Zn2NF (space group I-42d); the Wannier-Mott model (on r2SCAN's masses and permittivity); Wannier-Mott exciton radius 15.6 Å; excitonic binding energy EB from the Mott–Wannier model 0.100 eV
WMo2Se4S2 (space group Amm2); the Wannier-Mott model (on r2SCAN's masses and permittivity); Wannier-Mott exciton radius 8.4 Å; excitonic binding energy EB from the Mott–Wannier model 0.101 eV
LiMgGa3As4 (space group P63mc); the Wannier-Mott model (on r2SCAN's masses and permittivity); Wannier-Mott exciton radius 88.9 Å; excitonic binding energy EB from the Mott–Wannier model 0.008 eV
HgI2 (space group I-42d); the Wannier-Mott model (on r2SCAN's masses and permittivity); Wannier-Mott exciton radius 15.8 Å; excitonic binding energy EB from the Mott–Wannier model 0.082 eV
Na3OCl (space group Pm-3m); the Wannier-Mott model (on r2SCAN's masses and permittivity); Wannier-Mott exciton radius 4.4 Å; excitonic binding energy EB from the Mott–Wannier model 0.611 eV
stannite Cu2CdSiTe4; the Wannier-Mott model (on r2SCAN's masses and permittivity); Wannier-Mott exciton radius 89.7 Å; excitonic binding energy EB from the Mott–Wannier model 0.007 eV
Ga2AlP3 (space group Cmc21); the Wannier-Mott model (on r2SCAN's masses and permittivity); Wannier-Mott exciton radius 34.8 Å; excitonic binding energy EB from the Mott–Wannier model 0.024 eV
K2PdTe2 (space group Immm); the Wannier-Mott model (on r2SCAN's masses and permittivity); Wannier-Mott exciton radius 7.2 Å; excitonic binding energy EB from the Mott–Wannier model 0.155 eV
InGa2S3 (space group Cm); the Wannier-Mott model (on r2SCAN's masses and permittivity); Wannier-Mott exciton radius 13.0 Å; excitonic binding energy EB from the Mott–Wannier model 0.111 eV
2H-WS2 (space group P63/mmc); the Wannier-Mott model (on r2SCAN's masses and permittivity); Wannier-Mott exciton radius 16.7 Å; excitonic binding energy EB from the Mott–Wannier model 0.043 eV
NaInTe2 (space group I-42d); the Wannier-Mott model (on r2SCAN's masses and permittivity); Wannier-Mott exciton radius 19.5 Å; excitonic binding energy EB from the Mott–Wannier model 0.064 eV
stannite Cu2ZnSiTe4 (space group I-42m); the Wannier-Mott model (on r2SCAN's masses and permittivity); Wannier-Mott exciton radius 92.9 Å; excitonic binding energy EB from the Mott–Wannier model 0.007 eV
Cu2MgGeSe4 (space group Pc); the Wannier-Mott model (on r2SCAN's masses and permittivity); Wannier-Mott exciton radius 57.1 Å; excitonic binding energy EB from the Mott–Wannier model 0.014 eV
BaTa2S4 (space group P2221); the Wannier-Mott model (on r2SCAN's masses and permittivity); Wannier-Mott exciton radius 18.8 Å; excitonic binding energy EB from the Mott–Wannier model 0.035 eV
RbNaTe (space group P63/mmc); the Wannier-Mott model (on r2SCAN's masses and permittivity); Wannier-Mott exciton radius 14.7 Å; excitonic binding energy EB from the Mott–Wannier model 0.116 eV
LiB6C (space group Amm2); the Wannier-Mott model (on r2SCAN's masses and permittivity); Wannier-Mott exciton radius 17.8 Å; excitonic binding energy EB from the Mott–Wannier model 0.057 eV
PbFCl-type BiOBr; the Wannier-Mott model (on r2SCAN's masses and permittivity); Wannier-Mott exciton radius 12.5 Å; excitonic binding energy EB from the Mott–Wannier model 0.093 eV
ZnGa2Te4 (space group P-42m); the Wannier-Mott model (on r2SCAN's masses and permittivity); Wannier-Mott exciton radius 50.4 Å; excitonic binding energy EB from the Mott–Wannier model 0.016 eV
CdIn2S4 (space group Fd-3m); the Wannier-Mott model (on r2SCAN's masses and permittivity); Wannier-Mott exciton radius 27.3 Å; excitonic binding energy EB from the Mott–Wannier model 0.041 eV
Ga2Te3 (space group Cc); the Wannier-Mott model (on r2SCAN's masses and permittivity); Wannier-Mott exciton radius 39.7 Å; excitonic binding energy EB from the Mott–Wannier model 0.018 eV
HgIBr (space group Cmc21); the Wannier-Mott model (on r2SCAN's masses and permittivity); Wannier-Mott exciton radius 8.0 Å; excitonic binding energy EB from the Mott–Wannier model 0.195 eV
cubic CsSnBr3 (space group Pm-3m); the Wannier-Mott model (on r2SCAN's masses and permittivity); Wannier-Mott exciton radius 116.2 Å; excitonic binding energy EB from the Mott–Wannier model 0.009 eV
Li2HgSnSe4 (space group I-4); the Wannier-Mott model (on r2SCAN's masses and permittivity); Wannier-Mott exciton radius 19.7 Å; excitonic binding energy EB from the Mott–Wannier model 0.061 eV
Cu2Ga4Te7 (space group C2); the Wannier-Mott model (on r2SCAN's masses and permittivity); Wannier-Mott exciton radius 76.9 Å; excitonic binding energy EB from the Mott–Wannier model 0.009 eV